When an H atom (neighbours Ga at 1.58 Å (which has 3 O), In at 2.20 Å (5 O); nearest O at 2.54 and 2.65 Å; H at 2.15 Å) at an O vacancy holding two H (charge 0; as two H on metals; the missing O was bonded to 2 In and 2 Ga; nearest metals Ga at 2.0 Å, Ga at 2.0 Å, In at 2.6 Å, In at 2.6 Å and Ga at 3.5 Å) in a-InGaO (In:Ga = 2:1) is calculated with HSE06 on r2SCAN geometries (remark: such values missed their lab check, which had only other elements; a learned potential made the glass), the quadrupole coupling C_Q of ²H is 0.081 MHz and the field-gradient asymmetry η is 0.11.

We ran r2SCAN with HSE06 band edges on the K_{Li} defect in ferroelectric NbLiO₃ (R3c) (in the growth that favours it most, with chemical potentials relative to the elements of -2.87 eV for K and -2.97 eV for Li) (remark: not converged with the cell's size; not checked against measurements) and found that its formation energy with Fermi level at valence band top (charge +4) is -2.87 eV, its formation energy with Fermi level at valence band top (charge +3) is -1.19 eV, its formation energy with Fermi level at valence band top (charge +1) is 0.86 eV, its formation energy with Fermi level at valence band top (charge 0) is 1.90 eV and its formation energy with Fermi level in mid gap is 1.90 eV.

We ran DD-r2SCAN on Sc on Ce's site in ceria (CeO2) (Fm-3m) (net spin 1 μB at charge 0 and 0 μB at charge -1) (remark: from an extrapolated curve; such barriers missed their lab check, and real ones can be far lower) and found that its classical capture barrier from the configuration-coordinate curves (electron capture at charge 0) is 0.28 eV, its Marcus capture barrier (electron capture at charge 0) is 0.49 eV, its classical capture barrier from the configuration-coordinate curves (hole capture at charge -1) is 0.00 eV and its Marcus capture barrier (hole capture at charge -1) is 0.02 eV.

We ran ωB97X-D3(BJ) on the gas-phase protolysis SiH3N(CH3)2 + H2O2 → SiH2(N(CH3)2)(OOH) + H2 and found that its activation entropy at 298 K and 1 bar (from separated reactants, singlet path) is -164.2 J/(mol K) and its zero-point contribution to the activation enthalpy (from separated reactants, singlet path) is -5.4 kJ/mol.

When the Brᵢ defect in titanium silicide (Ti₅Si₃) (P6₃/mcm) (most stable site, Br next to 6 Ti, Br taken from HBr with release of H2) is calculated with PBEsol on rescaled r2SCAN geometries (remark: not checked against measurements), the solution energy (without zero-point energy) is -0.10 eV and the solution energy (with zero-point energy from r2SCAN) is -0.09 eV.

We ran r2SCAN+rVV10 on r2SCAN geometries on a single interstitial Co atom in a-As₂Se₃ (charge 0, mean over cells) (remark: not checked against measurements; a learned potential made the glass; the guest binds to a flaw of the glass in some cells; a lower path may be missing) and found that its barrier to migrate 10 Å from its lowest site is 1.40 eV.

When Mn adatom at a close-packed V(110) step is calculated with transition-state theory on r2SCAN+rVV10 with PBEsol's prefactor (remark: this method missed its lab check on barriers; the program warned about an electronic state; functionals disagree on its spin), the rate per path of hopping on the terrace (25 °C) is 1.2e+10 s⁻¹ and the rate per path of hopping on the terrace (100 °C) is 3.4e+10 s⁻¹.

We ran rev-vdW-DF2 with HSE06 band edges on the W_{In} defect in ordered In₀.₂₅Al₀.₇₅P (P4̄3m) (an ordered alloy, with the pure elements as reservoirs) (remark: not checked against measurements) and found that its formation energy with Fermi level in mid gap is 2.77 eV and its most stable charge with Fermi level in mid gap is 1 e.